Calculated properties

## otherwise H-covered Si(001)-2×1, band of the Ge-H stretch of GeH2 bonded to two Si (the higher in wavenumber of 2 such; one mode per cell) at the reacting site before the step Cl* + H* → HCl(g) (with one atom from each of two neighbouring top atoms that aren't dimerised (SiH-Cl and GeH-H); each site atom also has an outer H), 2.4 nm² cell
DFT-PBEsol results
remark: not checked against measurements
surface-normal component of the infrared intensity per cell: 2.8 km/mol

## α-cristobalite SiO2(101) with 4.9 NH2 per nm², band of the rock of CH3 bonded to Si (the 2nd highest in wavenumber of 3 such; 2 modes per cell) at the reacting site after the step N-H* + SiMe3(NMe2) → N-SiMe3* + HNMe2, 1.6 nm² cell
DFT-PBEsol results
remark: not checked against measurements; one of several forms of this termination; the product may have lower forms; rough, from few k-points
absolute IR intensity A per cell (E ∥ surface, both directions summed): 140 km/mol